DFT results

crystal  system  theory  remark  result
hydroxylated α-cristobalite SiO<sub>2</sub>(101) with 4.9 single silanols per nm²  reaction O-Co(C5H5)* + HCOOH → O-Co(O2CH)* + CpH (co-reactant's ligand exchange; following O-H* + CoCp2 → O-Co(C5H5)* + CpH; the grafted Co is bonded to one O and one OH of the surface), 1.63 nm² surface cell  rev-vdW-DF2//r2SCAN+rVV10  not checked against measurements; its electronic state is in doubt; the reference surface isn't in its lowest form  reactant adsorption energy (negative if bound) -1.03 eV; reaction energy ΔE, separated reactants → separated products 0.55 eV; energy of reaction from isolated reactants to isolated products, at the best site identified 0.43 eV; reaction energy excluding product desorption (separated reactants to adsorbed products) -0.03 eV
bare GaP(110) surface  etch step HBr(g) → Br (on 1 Ga) + H (on 1 P) (HBr splitting its H-Br bond, starting over Ga and P), 1.25 nm² surface cell  HSE06-D3(BJ)//r2SCAN+rVV10  not checked against measurements  reactant adsorption energy before reaction (negative means binding) -0.50 eV; reaction energy from the separated reactants to the product -1.62 eV; relative energy of the most energetically favourable product found for the same dissociation (separated reactants taken as zero, bonding possibly unlike that in the equation) -1.83 eV
slab of Ge(111) whose top-layer atoms are each capped with one H  etch step (*Ge)3GeH + I(g) → (*Ge)3Ge• + HI(g) (I• taking H), 1.25 nm² surface cell  rev-vdW-DF2//r2SCAN+rVV10  not checked against measurements; without the halogen atom's spin-orbit coupling  E<sub>ads</sub> of the reactant (negative if bound) -0.78 eV; overall reaction energy (isolated reactants to isolated products) -0.36 eV
Cl/Si<sub>0.5</sub>Ge<sub>0.5</sub>(100)-(2×1) at a coverage of one Cl on each dimer atom  etch step (*Ge)2GeCl2 + HCl(g) → (*Ge)GeCl3 + *GeH (HCl breaking the Ge-Ge back bond; once the site has reacted with 1 HCl), germanium atom with starting bonds of 2.17 and 2.18 Å to chlorine and 2.45 and 2.46 Å to germanium, losing the 2.46 Å bond, 1.22 nm² simulation cell  RPBE//r2SCAN+rVV10  not checked against measurements; includes the strain of a crowded layer; one random arrangement of the alloy  E<sub>ads</sub> of the reactant (negative if bound) 0.06 eV; reaction energy from separated reactants to product 0.44 eV
(2×2) GaAs(100) capped by As dimers, one H per dimer  etch step *AsH + HI(g) → I (on 2 Ga) + *AsH-H (HI splitting its H-I bond), 1.28 nm² surface cell  ωB97M-V//r2SCAN+rVV10  not checked against measurements  reactant adsorption energy before reaction (negative means binding) -0.30 eV; reaction energy from the separated reactants to the product -0.99 eV
otherwise uncovered (110) surface of AlAs  reaction H2(g) + CH3* → H* + CH4(g) (exchange with a surface group; the molecule's H atom bonds to the surface group's C atom, and the rest of the molecule stays on the surface) at a surface Al atom, H adsorbed on a neighbouring As atom, 1.36 nm² slab cell  rev-vdW-DF2//r2SCAN+rVV10  not checked against measurements  reactant adsorption energy (negative if bound) -0.08 eV; reaction energy ΔE, separated reactants → separated products 0.13 eV; reaction energy excluding product desorption (separated reactants to adsorbed products) -0.06 eV; desorption energy of the gas-phase product 0.19 eV
bare (101) surface of anatase TiO<sub>2</sub>  reaction SiH(NMe2)3 → SiH(NMe2)2* + NMe2* (dissociative adsorption), 1.16 nm² supercell  HSE06-D3(BJ)//r2SCAN+rVV10  not checked against measurements  E<sub>ads</sub> before reaction (negative = bound) -1.63 eV; reaction energy relative to the separated reactants -1.66 eV; E<sub>product</sub> − E<sub>separated</sub> reactants at the lowest-energy site found -2.17 eV
AlN(10-10), with one NH2 on each top Al and one H on each top N  reaction N-AlEt2* + NH2 → N-AlEt(CH2CH2)* + NH3 (hydrogen abstraction by a radical; following N-H* + AlEt3 → N-AlEt2* + C2H6; the grafted Al is bonded to one N and one NH2 of the surface), 0.93 nm² cell  r2SCAN+rVV10  not checked against measurements; no other adsorption site was searched  E<sub>ads</sub> before reaction (negative = bound) -0.41 eV
α-AlF3(01-12) at its fivefold site  ligand transfer F* + Si(CH3)3(NMe2) → NMe2* + SiF(CH3)3, which hands NMe2 to a top Al atom (originally bonded to 5 F), 1.92 nm² cell  rev-vdW-DF2//r2SCAN+rVV10  not checked against measurements  reactant adsorption energy before reaction (negative means binding) -1.19 eV; E(adsorbed products) − E(separated reactants) -0.35 eV; reaction energy from the separated reactants to the separated products, in the surface's lowest form found 0.14 eV
silicon (100) surface in the 2×1 reconstruction with one chlorine atom at each end of every dimer  etch step (*Si)2(*SiCl)SiCl + CF3(g) → (*Si)(*SiCl)SiCl(CF3) + *Si• (CF3• breaking the Si-Si back bond), 1.18 nm² surface cell  HSE06-D3(BJ)//r2SCAN+rVV10  not checked against measurements  E<sub>ads</sub> of the reactant (negative if bound) -0.10 eV; reaction energy from separated reactants to product 0.12 eV
H-terminated 3C-SiC(001)-(2×1)  reaction NH2(g) + H* → NH3(g) (abstraction by a radical) at a surface Si atom, 1.52 nm² surface cell  rev-vdW-DF2//r2SCAN+rVV10  not checked against measurements; an electron probably moves on adsorption; other bonds change too; the surface has already gained unpaired spins  reactant adsorption energy (negative if bound) -1.96 eV
diamond(100)-(2×1):H, one H per dimer carbon atom  etch step (*C)2(*CH)CH + HF(g) → (*C)(*CH)CHF + *CH (HF breaking the C-C back bond), 1.01 nm² surface cell  RPBE//r2SCAN+rVV10  not checked against measurements  E<sub>ads</sub> of the reactant (negative if bound) 0.06 eV; reaction energy from separated reactants to product 3.86 eV